{"formula": "ScAl3N4(010) [wurtzite (11-20)]/SrTiO3(110)", "xc": "r2SCAN+rVV10 with HSE06 band edges", "valence offset (film less substrate) [eV]": 1.00, "conduction offset (film less substrate) [eV]": 2.71}
{"formula": "Sr(10-10)/PbF2(111) junction, fit 2", "xc": "r2SCAN+rVV10", "remark": "this method failed a lab check: work of separation", "work of separation [J/m²]": 0.946}
{"formula": "Bi/GaAs(100) metal-semiconductor junction", "xc": "DFT-r2SCAN", "interface energy [J/m²]": 0.686}
{"formula": "P63/mmc Ti2AlC(0001) on F-43m BN(110)", "xc": "r2SCAN+rVV10", "remark": "this method failed a lab check: work of separation", "work of separation [J/m²]": 3.81}